formula & system & method & remark & energy of segregation from the same kind of site in bulk RuAl to the most stable site (negative if bound) [eV] \\
\hline
interstitial N at the Σ3 (111)[1-10] STGB in CsCl-structured RuAl & solute coverage 1.62 atoms/nm² & GGA-PBEsol & not checked against measurements; the solute's site lies off the boundary plane & 0.20 \\